Simulation summary

compound	space group	case	method	cell volume per atom [Å3/atom]
LaAu3	P4/mmm	-	PET-OMAD-S (machine-learned potential)	21.8
Zr2TiSnTe8	P2/m	+3% uniaxial strain along [100]	DFT-LDA	29.5